Crystal & Space group & Case & Functional & Remark & Result \\
\hline
hafnium orthosilicate & I41/amd & Co on the Hf site, spin-polarized, total moment 6 μB at charge state +1 and 5 μB at charge state 0 & DD-r2SCAN & the same atoms are lower as another defect; the spin is unsure; such values missed their lab check & vertical emission energy if radiative (electron capture at charge +1) 5.98 eV; vertical photoionization energy (hole release from charge +1) 2.61 eV \\
gallium(III) nitride & - & complex of B on the Ga site and Be on the Ga site, spin-polarized, total moment 1 μB at charge state 0 and 0 μB at charge state -1 & DD-r2SCAN & the pair isn't bound at some charges; such values missed their lab check & vertical emission energy if radiative (electron capture at charge 0) 1.40 eV; vertical photoionization energy (hole release from charge 0) 2.30 eV \\
alpha-quartz SiO2 & P3221 & Hf on Si's site next to interstitial F, net spin 0 μB at charge +1 and 1 μB at charge 0, in a metastable form at charge 0 & HSE06 & it has rearranged away from the named sites; the same atoms are lower as another defect; such energies were too low in their lab check & vertical emission energy if radiative (electron capture at charge +1) 0.24 eV; vertical photoionization energy (hole release from charge +1) 7.58 eV \\
sapphire (aluminum oxide) & - & complex of Y on the Al site and the O vacancy, spin-polarized, total moment 0 μB at charge state 0 and 1 μB at charge state -1 & HISS & such values missed their lab check & vertical emission energy if radiative (electron capture at charge 0) 0.44 eV; vertical photoionization energy (electron release from charge -1) 3.11 eV; vertical emission energy if radiative (hole capture at charge -1) 6.34 eV; vertical photoionization energy (hole release from charge 0) 9.00 eV \\